PBEsol run on Y3PtZn2 (P-3m1) finished: volume = 21.3 Å³ per atom
HSE06+D3(BJ) run on trigonal BiTeI (P3m1) finished: volume = 35.6 Å³ per atom
r²SCAN+rVV10 run on rhombohedral Sn2Zn3SeTe4 (R-3m) finished: formation energy = -0.29 eV per atom
LDA run on tetragonal Ca2AuMg (P4/mmm) finished: volume = 24.0 Å³ per atom
rSCAN run on hexagonal Ti6Ga2As (P-62m) finished: density of states within about 0.2 eV of the Fermi level = 0.741 states/eV per atom
HSE06 run on cubic MgZnSi (F-43m) finished: formation energy = 0.05 eV per atom
HSE06+D3(BJ) run on rhombohedral Ag2ZrCl6 (R-3), (0001) biaxial strain, ε = -2% finished: volume = 23.4 Å³ per atom
r2SCAN run on tetragonal Ti2Pt2GeSi (P-4m2), (001) biaxial strain, ε = -1.2% finished: strain normal to the (001) plane = 1.456 %
PBEsol run on TaNi4Ga (F-43m) finished: density of states within about 0.2 eV of the Fermi level = 0.906 states/eV per atom, shear modulus (Hill average) = 88.74 GPa, Young's modulus (Hill average) = 235.2 GPa, elastic constant C11 = 312.3 GPa, elastic constant C12 = 180.7 GPa, elastic constant C44 = 108.4 GPa
PBEsol run on orthorhombic TiV2 (Cmmm) finished: elastic Debye temperature = 396.6 K
r2SCAN run on rhombohedral AgTaO3 (R-3c) finished: formation energy = -2.23 eV per atom
HSEsol run on tetragonal LaEuPo2 (P4/mmm) (remark: without LO-TO splitting) finished: highest zone-center phonon = 129 cm⁻¹
revTPSS run on zircon-type BiVO4, (001) biaxial strain, ε = -0.8% finished: energy relative to the unstrained cell = 1.431 meV/atom, mean in-plane stress, positive in tension = -1.639 GPa
r2SCAN run on LuRhH6 (R-3m) finished: elastic Debye temperature = 417.4 K
HSE06 run on tetragonal Cs2KRbSe2 (P-4m2) finished: highest zone-centre vibration of the computed cell = 106.4 cm⁻¹
HSE06 run on cubic V2MoCr (Fm-3m), under uniaxial strain of +0.75% in the [110] direction (remark: without LO-TO splitting) finished: highest zone-center phonon = 324 cm⁻¹